DFT results

Within HISS + transition-state theory with r2SCAN prefactors, oxygen vacancy point defect in non-crystalline InGaZnO4 (168-atom sample no. 4) (remark: a learned potential made the glass; not checked against measurements; the highest saddle's energy is only estimated) is found to have a defect diffusivity at 100 °C in charge state +2, as log10(D in cm²/s) of -23.1, a defect diffusivity at 200 °C in charge state +2, as log10(D in cm²/s) of -18.4, a defect diffusivity at 300 °C in charge state +2, as log10(D in cm²/s) of -15.5 and a defect diffusivity at 400 °C in charge state +2, as log10(D in cm²/s) of -13.4.